First-principles data

RPBE predicts that the (010) surface of Y2PdSe (Cmcm) has an adsorption energy of H by RPBE of 0.39 eV, an adsorption energy of S by RPBE of -0.91 eV and an adsorption energy of H less that of S by RPBE of 1.30 eV.
RPBE gives Y2Mg2NiCuBi4 (01-18) (R3m) (remark: relaxed again to a volume 12% larger than its try's) an adsorption energy of H by RPBE of -0.18 eV.
RPBE predicts that Nb4N5 (0 0 1) (I4/m) has an adsorption energy of H by RPBE of 0.02 eV.
RPBE gives Cd6InO8 (1 0 0) (Fm-3m) (slab: large) an adsorption energy of H by RPBE of -2.15 eV.
RPBE predicts that MnTaN2 (0 1 0) (Cmcm) (slab: large) has an adsorption energy of H by RPBE of -0.82 eV.
RPBE gives CoVTe2 (0001) (P-3m1) (slab: large) an adsorption energy of H by RPBE of 0.01 eV, an adsorption energy of OH by RPBE of 0.03 eV and an adsorption energy of H less that of OH by RPBE of -0.02 eV.
RPBE predicts that ScZrP2 (P4/nmm) (slab: large) has an adsorption energy of H by RPBE of 0.50 eV, an adsorption energy of CO by RPBE of -0.56 eV and an adsorption energy of H less that of CO by RPBE of 1.05 eV.
RPBE gives the (001) surface of In34GaBi33O (P1) an adsorption energy of H by RPBE of 0.04 eV, an adsorption energy of OH by RPBE of -0.36 eV and an adsorption energy of H less that of OH by RPBE of 0.40 eV.
RPBE gives the (001) surface of ZrSiAs (P4/nmm) an adsorption energy of H by RPBE of -0.21 eV.
RPBE predicts that the (111) surface of CaCo2B2 (Fddd) (slab: large) has an adsorption energy of H by RPBE of -0.74 eV, an adsorption energy of N by RPBE of -1.28 eV and an adsorption energy of H less that of N by RPBE of 0.54 eV.
RPBE gives tetragonal Pt3Al (1 0 1) (P4/mbm) an adsorption energy of H by RPBE of -0.45 eV, an adsorption energy of OH by RPBE of 0.00 eV and an adsorption energy of H less that of OH by RPBE of -0.45 eV.
RPBE gives the (100) surface of NiIrSn3 (Pnma) an adsorption energy of H by RPBE of -0.14 eV.
RPBE predicts that In2Zr6P3Se6 (0001) (P6_3/m) (slab: large) has an adsorption energy of H by RPBE of 1.07 eV.
RPBE predicts that MoGaAl (0 0 1) (Amm2) has an adsorption energy of H by RPBE of -0.11 eV.
RPBE predicts that Ti4Pt13Au3 (0001) (P-3m1) (slab: large) has an adsorption energy of H by RPBE of -0.14 eV, an adsorption energy of OH by RPBE of 1.20 eV and an adsorption energy of H less that of OH by RPBE of -1.34 eV.
RPBE gives Mg5Pd6Si (0 1 0) (Cmmm) an adsorption energy of H by RPBE of -0.29 eV.